Simulation summary

compound, theory, remark, density [g/cm³]
amorphous In0.11Ge0.44Te0.18Se0.27, r2SCAN+rVV10, a learned potential made the glass, 5.32